Computed values

crystal, symmetry, functional, result, experiment
Ag3LaBa, "Cmcm, orthorhombic", r²SCAN, magnetic polarization J 0.032 T; spin polarisation P(EF) 8 %, -
InZn5Rh6, "Immm, orthorhombic", r²SCAN, formation energy per atom -0.46 eV/atom, -
MnAsSe4, "C2/m, monoclinic", r²SCAN+rVV10, modulus of rigidity (G) 20.7 GPa; tensile modulus 52.5 GPa; Poisson's ratio 0.27; volumetric mass density 5.55 g/cm^3; B 30.6 GPa; AU 4.6, -
CdCuDy, "P-62m, hexagonal", r²SCAN, ρ × λ (worst axis) 22.0 ×10⁻¹⁶ Ω m², -
HfAg2BaS4, "I222, orthorhombic", r²SCAN+rVV10, cell volume per atom 24.6 Å^3/atom, -
NdFe4P12, Im-3, r²SCAN, volume-normalized absorption cross section of a small nanosphere in water (400–700 nm) 5.1 μm²/μm³; volume-normalized absorption cross section of a small nanosphere in water (700–1350 nm) 0.86 μm²/μm³, -
Sc2CSe, "P63/mmc, hexagonal", r²SCAN, selenium electric field gradient (Vzz) 5.50 ×10²¹ V/m²; electric field gradient asymmetry η at the selenium nucleus 0.00, -
CeLi3Se3, "R-3, rhombohedral", r²SCAN, net spin moment 0.00 Bohr magnetons per atom, -
BiCuPd6, "P4/mmm, tetragonal", r²SCAN, interband contribution to ε2 at 3 eV 12; interband contribution to ε2 at 5 eV 5.6, -
RhSb, "Pnma, orthorhombic", r²SCAN, C44 67.0 GPa; C55 87.3 GPa; C66 87.5 GPa, -
LiCuThSe3, Cmcm, HSE06, calculated electronic band gap 2.13 eV, -
SnTiHfC, "P-3m1, trigonal", r²SCAN, density of electronic states at εF 0.47 per eV per atom, -
Cd2FeBaH8, "P-3m1, trigonal", r²SCAN shifted to the HSE06 gap, direct absorption onset at α = 1 μm⁻¹ 3.35 eV; calculated absorption threshold measured from the band-gap energy 0.26 eV; direct absorption onset at α = 10 μm⁻¹ 4.41 eV; direct absorption coefficient at 589 nm 0.00 per μm; photovoltaic efficiency limit of a 0.5 μm film from direct optical transitions 1.9 %, -
MgPdIn, Pnma, r²SCAN, reflectivity at 450 nm 59 %; reflectivity at 550 nm 61 %; reflectivity at 633 nm 62 %; reflectivity at 650 nm 64 %, -
SrSc2O4, Cmcm, r²SCAN, modulus of rigidity (G) 85.9 GPa; tensile modulus 217 GPa; Poisson's ratio 0.27; volumetric mass density 4.56 g/cm^3; B 155 GPa; AU 0.26, SrSc2O4 (Pnma): density 4.59 g/cm³
MgNb4VO12, P1, HSE06, calculated electronic band gap 1.69 eV, -
Zn6Pt5Pd, "P2/m, monoclinic", r²SCAN, lightness in the CIE L*a*b* color space 80; CIELAB red-green coordinate a* 0.00; yellowness (b*) 6; CIELAB chroma C* 6, -
Y3Ag2In3, P-62m, r²SCAN, Y 4d partial density of states at the Fermi level per eV per Y atom 0.79; Ag 4d partial density of states at the Fermi level per eV per Ag atom 0.054; In 5s partial density of states at the Fermi level per eV per In atom 0.038; In 5p partial density of states at the Fermi level per eV per In atom 0.40, -
Fe6AlSn, P4/mmm, r²SCAN, density of electronic states at εF 0.50 per eV per atom, -
InPdLa2, "P4/mmm, tetragonal", r²SCAN, average QTAIM charge of La 1.28 e; average QTAIM charge of Pd -1.45 e; average QTAIM charge of In -1.11 e, -
Ga2AuMg2, "C2/m, monoclinic", r²SCAN, wavelength of the reflectance dip 620 nm; reflectivity at the dip 65 %, -
K2HfB2O6, "R-3m, rhombohedral", r²SCAN, hole effective mass in the ab plane 1.2 m0; hole effective mass along c 33 m0, -
GaInBa2O5, "Imma, orthorhombic", r²SCAN, barium electric field gradient (Vzz) 10.3 ×10²¹ V/m²; electric field gradient asymmetry η at the barium nucleus 0.65; magnitude of e²qQ/h at the Ba site 58.7 MHz; maximum barium nuclear quadrupole resonance (NQR) frequency 31.3 MHz; indium electric field gradient (Vzz) 12.5 ×10²¹ V/m²; electric field gradient asymmetry η at the indium nucleus 0.19, -
Ga5InMg8, "I-4, tetragonal", r²SCAN, free-carrier plasma frequency 4.70 eV; rms band velocity at the Fermi level 6.48 ×10⁵ m/s; ρ0λ product 16.4 ×10⁻¹⁶ Ω m²; smallest intraband plasma frequency 4.47 eV; largest principal value of ωp 5.13 eV; resistivity × MFP along the best axis 15.5 ×10⁻¹⁶ Ω m², -